Calculated properties

Sr₂GeS₄ (P2₁) by r2SCANh => magnetic moment 0.0 μB/atom
Ni₃Cd₂S₂ (R3̄m) by DFT (PBEsol) => density 7.07 g/cm³, states at Fermi level 0.40 per eV per atom
marcasite RhN₂ by r2SCAN meta-GGA => volume 9 Å³/atom
SiP₂O₇ (P6₃/m) by PBEsol, harmonic => lowest optical phonon at Γ (negative if imaginary) by PBEsol 93 cm⁻¹, highest phonon at Γ without the LO shift by PBEsol 1259 cm⁻¹, lowest phonon among the waves that double the cell (negative if imaginary) by PBEsol 42 cm⁻¹, most imaginary phonon (negative, or 0 if there is none) by PBEsol -37 cm⁻¹, top of the phonon spectrum by PBEsol 1263 cm⁻¹ [expt.: SiP2O7 (cubic, Pa-3): highest zone-centre phonon = 1234 cm⁻¹ (polycrystal, Ag mode, Raman spectroscopy)]